compound	space group	case	method	result
Bi5SbS4Te5	Cm	sheet, 1 layer	r2SCAN+D3(BJ)	reciprocal of the direction-averaged inverse hole effective mass 1.176 m₀
Pb2Hf5ZrO14	Pm	-	DFT (r2SCAN)	reciprocal of the direction-averaged inverse hole effective mass 2.158 m₀; ΔE_mix vs. P21/m PbZr3O7 and P21/m PbHf3O7 -0.337 meV per atom
Ca4N2ClI	R-3m	-	DFT (r2SCAN)	reciprocal of the direction-averaged inverse hole effective mass 0.787 m₀
Mg2CdS2Se	Cmc2_1	-	DFT-PBEsol	reciprocal of the direction-averaged inverse hole effective mass 0.666 m₀; G_H 16.49 GPa; VRH Young's modulus 45.00 GPa; ν_VRH 0.364; v_L (polycrystal) 4.723 km/s